Within GGA-PBEsol, strontium zirconium oxide (SrZrO3) (Cmcm) (-1.5% (001) biaxial strain) is found to have an energy relative to the unstrained cell of 5.620 meV/atom and a mean in-plane stress, positive in tension of -4.131 GPa.

Within GGA-PBE, ZnGeO3 (Ibam) is found to have an energy of formation of -1.54 eV/atom.